{"compound": "Zn2Zr3La2", "space_group": "R3m", "method": "r2SCAN", "colour CIELAB (L*)": 82, "colour CIELAB (a*)": 0.00, "colour CIELAB (b*)": 0.00, "colour CIELAB (C*)": 0.00}
{"compound": "Mg3Hf2Zr2", "space_group": "Cmmm", "method": "r2SCAN", "colour CIELAB (L*)": 86, "colour CIELAB (a*)": -2, "colour CIELAB (b*)": 3, "colour CIELAB (C*)": 4}
{"compound": "SnCuTm", "space_group": "P63/mmc", "method": "r2SCAN", "colour CIELAB (L*)": 77, "colour CIELAB (a*)": 6, "colour CIELAB (b*)": 18, "colour CIELAB (C*)": 19}
{"compound": "AlMgLaCa", "space_group": "F-43m", "method": "r2SCAN", "colour CIELAB (L*)": 84, "colour CIELAB (a*)": -3, "colour CIELAB (b*)": -3, "colour CIELAB (C*)": 4}